First-principles data

1. Na/1H-WSe<sub>2</sub> free-standing monolayer with one Se2 double vacancy, both Se atoms of a column removed (one Na atom): r2SCAN+rVV10 (remark: this method missed its lab check) E<sub>bind</sub> at the most favourable binding site, free-atom reference, positive when bound 1.97 eV, ΔE<sub>TS</sub> for atom permeation, referenced to the gas-phase atom 3.05 eV, energy at the most stable site relative to bulk Na -0.84 eV, saddle-point energy for Na permeation through the sheet, relative to bulk Na 4.19 eV, energy at the most stable site relative to an adatom on the pristine sheet -1.17 eV, transition-state energy for passing through the sheet, relative to an adatom on the pristine sheet 3.86 eV
2. bare monoclinic HfO2(-111), reaction Hf(NMe2)4 → Hf(NMe2)3* + NMe2* (dissociative adsorption), 1.31 nm² cell: r2SCAN+rVV10 (remark: this method missed its lab check on barriers; a higher saddle may lie on the way; other bonds change too; the saddle covers only a later part of the step) E<sub>a</sub> from the adsorbed state 1.13 eV, ΔE‡ measured from the infinitely separated reactants -2.78 eV, reverse activation energy 0.35 eV
3. the reaction cyclo[CCH(O)CH2CHCHCH]* → cyclo[CCH(O)CHCHCHCH]* + H* on Ru(10-11): harmonic transition-state theory on optB88-vdW//rev-vdW-DF2 (remark: the same calculation in rev-vdW-DF2 missed its lab check on barriers) log10 of the forward rate constant in s⁻¹ at 200 °C 8.9, log10 of the forward rate constant in s⁻¹ at 300 °C 9.6, log10 of the forward rate constant in s⁻¹ at 400 °C 10.1, base-10 logarithm of the per-site reverse rate constant in s⁻¹ at 300 °C and unit coverages 5.1
4. pristine Cu(111), trichloro(cyclopentadienyl)hafnium adsorbed on a full inhibitor layer of aniline (bound by aniline → C6H6N* + ½ H2; 5.4 per nm²), less one molecule per cell,, surface cell area 1.48 nm²: optB88-vdW//r2SCAN+rVV10 (remark: not checked against measurements) molecular adsorption energy (negative if bound) -0.73 eV
5. gas-phase reaction Mg(hmds)2 → Mg(hmds) + hmds, hmds: bis(trimethylsilyl)amido: r2SCAN-D4//PBE0-D3(BJ) (remark: not checked against measurements) reaction enthalpy for bond cleavage at 298 K 387.7 kJ mol⁻¹
6. the gas-phase dissociative ionization e⁻ + AlMe(NH2) → Al(NH2) + CH3⁺ + 2 e⁻: r2SCAN-D4//ωB97X-D3(BJ) (remark: not checked against measurements) minimum energy thermochemically required for the reaction at 0 K 11.93 eV
7. aqueous cleavage of the Si-Sb bond of SiH2(OH)-SbH2 (a cluster model of antimony-doped silicon) by water, direct reaction in pure water with 3 more waters included explicitly, no intermediate adduct: ωB97M-V/SMD//B3LYP-D4 (remark: this method missed its lab check) electronic energy of the pre-reaction complex with respect to the separated reactants -29.7 kJ mol⁻¹, electronic energy of the first transition state relative to the separated reactants (Si-O forms, Si-Sb breaks and H transfer) 30.1 kJ/mol, electronic energy ΔE of the intermediate (scissile bond broken, incoming group attached to the center) with respect to the free reactants -8.8 kJ mol⁻¹, electronic energy of TS2 (H transfer) relative to the separated reactants 3.1 kJ mol⁻¹, electronic energy of the post-reactive complex measured from the reactants at infinite separation -95.1 kJ mol⁻¹
8. interstitial Cl in amorphous In2O3, at a site where it rests at charge -1 as a chloride ion, with Cl bonded to In at 2.67 Å, In at 2.73 Å, In at 2.75 Å, In at 2.77 Å, In at 2.90 Å, Fermi level at the conduction band minimum, against ½Cl2: HISS (remark: a learned potential made the glass; not checked against measurements; one site in one model) defect formation energy, q = -1 -0.71 eV
9. the aqueous oxidation of the Si-Si bond of Si(SiH3)2(OH)-SiH3 (a cluster model of silicon) by H2O2 with NH3, 3 further explicit waters, etchant at 1 mol/L, its parts already together, multistep oxidation: ωB97M-V/SMD//B3LYP-D4 (remark: this method missed its lab check) electronic energy of the pre-reaction complex with respect to the separated reactants -45.8 kJ mol⁻¹, electronic energy of TS1 (Si–O bond formation and H transfer) relative to the separated reactants -19.6 kJ mol⁻¹, electronic energy of the intermediate adduct with respect to the isolated reactants -36.2 kJ mol⁻¹, electronic energy of the second transition state relative to the separated reactants (Si-O forms, Si-Si breaks, O-O breaks and H transfer) -17.3 kJ/mol, electronic energy of the post-reactive complex measured from the reactants at infinite separation -568.5 kJ mol⁻¹
10. bare α-Al2O3(0001), ordered monolayer of the phosphonic acid C11H23O3P (R-PO(OH)2 → RPO3H* + H*, R = undec-10-enyl, H* on a surface anion), 5.11 molecules per nm², 1 per cell: r2SCAN+rVV10 on rev-vdW-DF2 geometries (remark: not checked against measurements; protons moved, so the layer isn't quite the equation's product; includes a rearrangement of the surface) per-molecule reaction energy ΔE<sub>r</sub> (from the uncoated surface and gaseous reactant, ΔE<sub>r</sub> < 0 favorable) -4.54 eV
11. borosilicate glass with 4 B per 15 Si and one extra Cu atom, q = +1, midgap Fermi level, mean over the most stable site in each supercell: DD-PBE0 on r2SCAN geometries (remark: not checked against measurements; the glass is a bond-switching model) solution energy relative to an isolated Cu atom -2.11 eV
12. β-SiC, As<sub>C</sub>, chemical potentials referenced to the elemental phases: rev-vdW-DF2 with HSE06 band edges (remark: not converged with the cell's size; not checked against measurements) midgap formation energy 2.81 eV, preferred defect charge q with the electron chemical potential at mid-gap 1 e
13. monoclinic Mo<sub>3</sub>Al<sub>8</sub> (C2/m): rev-vdW-DF2 E<sub>form</sub> -0.3 eV per atom
14. the reaction Al(CH3CH(CH2)CH3)F* → Al(CH3CH(CH2)CH3)* + F* on Al-terminated RuAl(100): RPBE//rev-vdW-DF2 (remark: this method puts whole depositions too far uphill) energy change of the surface reaction, each species adsorbed on its own 0.57 eV
15. amorphous Si<sub>3</sub>N<sub>4</sub> film surface with NH<sub>2</sub> and NH site densities of 4.3 and 4.3 nm⁻², respectively, reaction C5HF6O2* + H2 → Hhfac + H* at a full inhibitor layer of hexafluoroacetylacetone (enol) (bound by Hhfac + NH2* → C5HO2F6* + NH3; 1.7 per nm²), supercell area 1.16 nm², p<sub>gas</sub> = 10 Pa: transition-state theory on optB88-vdW//r2SCAN+rVV10 (remark: r2SCAN+rVV10 missed its lab check on layers' densities and losses; its edge-sharing tetrahedra may be unusually reactive; one patch of a glass that a learned potential made; the slab has a lower form) log₁₀ of the net reaction rate per surface site (s⁻¹) at 150 °C, side reactions ignored -21.9, log₁₀ of the net reaction rate per surface site (s⁻¹) at 250 °C, side reactions ignored -17.4, log₁₀ of the net reaction rate per surface site (s⁻¹) at 350 °C, side reactions ignored -14.3, log₁₀ of the net reaction rate per surface site (s⁻¹) at 450 °C, side reactions ignored -12.1
16. diamond cubic Si (Fd-3m), Nb on Si's site, charge 0, spin 1/2, about D2d symmetry, nucleus: Si with 4 Si at 2.35 to 2.36 Å, 7.7 Å from the atom with the most spin, mean of 8 alike: DD-PBE0 on HSE06 geometries (remark: the isotropic part lacks core polarization) ²⁹Si Fermi contact term -1.58 MHz, anisotropic ²⁹Si hyperfine constant b (A∥ = a + 2b) 0.08 MHz
17. gas-phase reaction PtI → Pt + I: r2SCAN-D4//PBE0-D3(BJ) (remark: not checked against measurements; spin-orbit coupling is treated only roughly; a ground state's spin is unsure; the program warned about an electronic state) reaction enthalpy for bond cleavage at 298 K 251.4 kJ mol⁻¹
18. pristine (100) surface of TiN, reaction RuCp2 → C10H9Ru* + H* (by C-H scission, on the surface's metal atoms; RuCp2 = bis(cyclopentadienyl)ruthenium) at a full inhibitor layer of pyridine (bound by pyridine → C5H4N* + ½ H2; 4.5 per nm²), less one molecule per cell,, supercell area 1.78 nm², p<sub>gas</sub> = 10 Pa: transition-state theory on r2SCAN+rVV10 (remark: not checked against measurements; a higher saddle may lie on the way; assumes that the H is carried off; from a constrained structure, not a true saddle; other bonds change too; the inhibitors move aside, over an unknown barrier; with estimated vibrations) log₁₀ of the net reaction rate per surface site (s⁻¹) at 150 °C, side reactions ignored -31.0, log₁₀ of the net reaction rate per surface site (s⁻¹) at 250 °C, side reactions ignored -25.0, log₁₀ of the net reaction rate per surface site (s⁻¹) at 350 °C, side reactions ignored -20.9
19. (10-10) 180° domain wall in wurtzite GaN, IDB*, zigzag orientation, biaxial strain ε = +1% in the plane normal to [0001]: LDA on r2SCAN+rVV10 geometries (remark: not checked against measurements) γ<sub>DW</sub> 328.4 mJ/m², energy barrier for domain-wall motion by one step, per unit area 522.1 mJ/m²
20. the gas-phase dissociative ionization e⁻ + MoOI2 → MoI2 + O⁺ + 2 e⁻: B2GP-PLYP-D3(BJ)//ωB97X-D3(BJ) (remark: not checked against measurements) minimum energy thermochemically required for the reaction at 0 K 20.51 eV
21. pseudomorphic Ir/Co(0001), 1 ML: r2SCAN+rVV10 electron work function 5.37 eV, minimum interatomic distance between the first monolayer and substrate Co 2.60 Å, QTAIM (Bader) charge per atom of the first layer -0.22 e, absolute Hirshfeld spin moment per atom of the top layer 0.23 μB, d-band center (ε<sub>d</sub>) of the topmost layer relative to E<sub>F</sub> -2.84 eV
22. reaction Mo(EtCp)2* → Mo(cyclo[C(CH2CH2)CHCHCHCH])(EtCp)* + H* on Mo(110): RPBE//rev-vdW-DF2 activation energy (E<sub>a</sub>) relative to the adsorbed reactant state 0.92 eV
23. cyclo-C(CCH)CCHCHCH/CoAl(110) (Al/Co termination): rev-vdW-DF2 q<sub>ads</sub> (Bader) -1.97 e, ΔWF on adsorption, 0.91 nm² per adsorbate -0.47 eV, highest harmonic wavenumber of the adsorbate 3125 cm^-1
24. gas-phase ion-pair formation e⁻ + MoCpCl(CO)3 → MoCp(CO)3⁺ + Cl⁻ + e⁻: B2GP-PLYP-D3(BJ)//ωB97X-D3(BJ) (remark: not checked against measurements) minimum energy thermochemically required for the reaction at 0 K 6.96 eV
25. InGaZnO<sub>4</sub> in the amorphous phase, Zn atom (bonded to 4 O; 2.91 Å from the defect) at interstitial H (charge -1; as H on metal; nearest metals Ga at 1.7 Å, Zn at 1.8 Å, Ga at 2.9 Å, Zn at 2.9 Å and Ga at 3.2 Å): HSE06 on r2SCAN geometries (remark: such values missed their lab check; a learned potential made the glass; usually not the lowest form at this charge) ⁶⁷Zn quadrupolar coupling constant C_Q -24.3 MHz
26. Ge, H<sub>Ge</sub>: DFT (r2SCAN) (remark: this charge state isn't settled) d<sub>NN</sub>(H–Ge) at q = -1 1.59 Å, distance of the H atom from the lattice site, charge -1 1.08 Å, d<sub>NN</sub>(H–Ge) at q = -2 1.58 Å, distance of the H atom from the lattice site, charge -2 1.08 Å, d<sub>NN</sub>(H–Ge) at q = -3 1.56 Å, distance of the H atom from the lattice site, charge -3 1.19 Å
27. amorphous phase of In-Ga-Zn-O with 3:1:1 cation stoichiometry, H atom (of a hydroxyl; nearest O at 0.993 and 1.65 Å; its O has Ga at 1.88 Å (which has 4 O), In at 2.36 Å (5 O)) at an O vacancy holding two H (charge +2; as one H on metal and a hydroxyl; the missing O was bonded to 3 In and 1 Ga; nearest metals Ga at 1.7 Å, In at 2.3 Å, In at 2.6 Å, In at 2.9 Å and In at 3.3 Å): LAK on r2SCAN geometries (remark: such values missed their lab check, which had only other elements; a learned potential made the glass) ²H C_Q 0.202 MHz, quadrupolar asymmetry parameter η<sub>Q</sub> 0.11
28. cubic Al<sub>2</sub>La (Fd-3m), lanthanum-on-aluminum-site plus aluminum monovacancy pair: DFT (PBEsol) (remark: the same calculation in r2SCAN missed its lab check on diffusion in compounds) effective formation energy at 300 °C and exact stoichiometry 2.65 eV
29. gas-phase dissociative electron attachment e⁻ + SnCl4(SMe2) → SnCl3(SMe2)⁻ (as loosely held pieces) + Cl: B2GP-PLYP-D3(BJ)//ωB97X-D3(BJ) (remark: not checked against measurements) minimum energy thermochemically required for the reaction at 0 K -0.42 eV
30. gaseous TaCl4(NEt2): PBE0-D3(BJ) molecular dipole moment 4.98 D, highest occupied molecular orbital eigenvalue, ε<sub>HOMO</sub> -7.91 eV, calculated HOMO-LUMO energy gap 5.02 eV, zero point energy 380.0 kJ mol⁻¹, S°_298 521 J/(mol K), calculated harmonic wavenumber of the strongest IR absorption band 354 cm^-1
31. gas-phase intermediate on the protolysis route from NbI<sub>5</sub> + N<sub>2</sub>H<sub>4</sub> to Nb(NH<sub>2</sub>NH)I<sub>4</sub> + HI, singlet spin state, no reacting bonds other than H–N (old) and Nb–N (new): PBE0-D3(BJ)//ωB97X-D3(BJ) (remark: not checked against measurements) ΔH(298 K) relative to separated reactants -78.4 kJ mol⁻¹
32. hexagonal CaPt<sub>5</sub> (P6/mmm), single-crystalline, (10-11) top surface, I ∥ [-12-10], specularity parameter p = 0 at all surfaces: r2SCAN + a Boltzmann size-effect model (remark: not checked against measurements; its bulk resistivity comes from a calculation that missed its lab check) resistivity at 295 K for a film thickness of 5 nm 33.4 micro-ohm cm, resistivity at 295 K for a film thickness of 10 nm 27.0 micro-ohm cm, resistivity at 295 K for a film thickness of 20 nm 23.6 micro-ohm cm